{"compound": "tetragonal AlCuTe2", "space_group": "P-4m2, tetragonal", "measured": "AlCuTe2 (chalcopyrite, I-42d): density = 5.5 g/cm³", "method": "DFT (r2SCAN)", "density ρ [g cm⁻³]": 5.24, "energy relative to competing phases [meV per atom]": 8, "cohesive energy [eV/atom]": 3.42}